DFT results

Calculations on orthorhombic TiGeO4 [Cmmm] with PBEsol yield a volume of 10 Å³/atom.

With LDA, we obtain for trigonal Ca2SbCl [P3m1] an electron effective mass of 0.32 m_e.

With PBE, we obtain for tetragonal ditantalum silicide [I4/mcm] (remark: doubtful: it includes the strain energy of another functional's geometry) a formation energy of -0.6 eV/atom. When Ta2Si (I4/mcm) is measured, the formation enthalpy is -30.7 kcal/mol (298 K).

With SevenNet-l3i5+D3(BJ) (machine-learned potential), we obtain for the cadmium(II) telluride(110) surface (slab thickness = 7.0 Å) a surface energy of 0.4 J/m2.